Computed values

- InBi3S6 in R3m, no. 160: rVV10 elastic stiffness c13 22.63 GPa, elastic stiffness c33 41.76 GPa, elastic stiffness c44 13.81 GPa, Poisson's ratio (Voigt–Reuss–Hill average) 0.328
- Cd5ZnS4Se2 in P3m1: PBEsol elastic stiffness c13 43.55 GPa, elastic stiffness c33 101.2 GPa, elastic stiffness c44 14.69 GPa, Poisson's ratio (Voigt–Reuss–Hill average) 0.367, longitudinal sound speed in the polycrystalline material 4.013 km s⁻¹, polycrystalline transverse sound velocity 1.841 km s⁻¹
- Sc2SiS in R-3m, no. 166: HSE06 elastic stiffness c13 57.47 GPa, elastic stiffness c33 157.6 GPa, elastic stiffness c44 72.67 GPa, Poisson's ratio (Voigt–Reuss–Hill average) 0.254, longitudinal sound speed in the polycrystalline material 6.805 km s⁻¹, polycrystalline transverse sound velocity 3.909 km s⁻¹
- CuPdTa in P-6m2, no. 187: HSE06 elastic stiffness c13 98.54 GPa, elastic stiffness c33 425.3 GPa, elastic stiffness c44 36.53 GPa, Poisson's ratio (Voigt–Reuss–Hill average) 0.357, longitudinal sound speed in the polycrystalline material 4.649 km s⁻¹, polycrystalline transverse sound velocity 2.194 km s⁻¹
- CsBrCl2 in R-3m: r2SCAN elastic stiffness c13 3.26 GPa, elastic stiffness c33 39.39 GPa, elastic stiffness c44 4.59 GPa, Poisson's ratio (Voigt–Reuss–Hill average) 0.278, longitudinal sound speed in the polycrystalline material 2.492 km s⁻¹, polycrystalline transverse sound velocity 1.382 km s⁻¹
- Ca2NaSbO in P4/mmm, no. 123: SOGGA elastic stiffness c13 24.54 GPa, elastic stiffness c33 110.6 GPa, elastic stiffness c44 44.08 GPa, Poisson's ratio (Voigt–Reuss–Hill average) 0.186, longitudinal sound speed in the polycrystalline material 5.531 km s⁻¹, polycrystalline transverse sound velocity 3.434 km s⁻¹
- ScSe in P63/mmc, no. 194: PBEsol elastic stiffness c13 75.71 GPa, elastic stiffness c33 157.1 GPa, elastic stiffness c44 80.25 GPa, Poisson's ratio (Voigt–Reuss–Hill average) 0.256, longitudinal sound speed in the polycrystalline material 5.583 km s⁻¹, polycrystalline transverse sound velocity 3.196 km s⁻¹
- Zn2CdBeTe4 in P-4m2, no. 115: PBEsol elastic stiffness c13 39.92 GPa, elastic stiffness c33 72.94 GPa, elastic stiffness c44 28.95 GPa, Poisson's ratio (Voigt–Reuss–Hill average) 0.301, longitudinal sound speed in the polycrystalline material 3.765 km s⁻¹, polycrystalline transverse sound velocity 2.009 km s⁻¹
- ordered Eu5Mg0.5Cd0.5 in I4/mmm, no. 139: PBEsol elastic stiffness c13 15.79 GPa, elastic stiffness c33 25.69 GPa, elastic stiffness c44 22.81 GPa, maximum site-projected spin moment 7.373 Bohr magnetons, Poisson's ratio (Voigt–Reuss–Hill average) 0.208, longitudinal sound speed in the polycrystalline material 2.416 km s⁻¹
- Fe4PdPt3 in I4/mmm: PBEsol elastic stiffness c13 168.7 GPa, elastic stiffness c33 330.5 GPa, elastic stiffness c44 125.8 GPa, maximum site-projected spin moment 2.914 Bohr magnetons, Poisson's ratio (Voigt–Reuss–Hill average) 0.297, longitudinal sound speed in the polycrystalline material 5.032 km s⁻¹
- SrGeS2 in R-3m, no. 166: PBEsol elastic stiffness c13 46.63 GPa, elastic stiffness c33 99.73 GPa, elastic stiffness c44 52.88 GPa, Poisson's ratio (Voigt–Reuss–Hill average) 0.251, longitudinal sound speed in the polycrystalline material 5.227 km s⁻¹, polycrystalline transverse sound velocity 3.014 km s⁻¹
- Sc2O2Se in P-3m1: rVV10 elastic stiffness c13 83.48 GPa, elastic stiffness c33 219.6 GPa, elastic stiffness c44 80.71 GPa, Poisson's ratio (Voigt–Reuss–Hill average) 0.273, longitudinal sound speed in the polycrystalline material 6.960 km s⁻¹, polycrystalline transverse sound velocity 3.890 km s⁻¹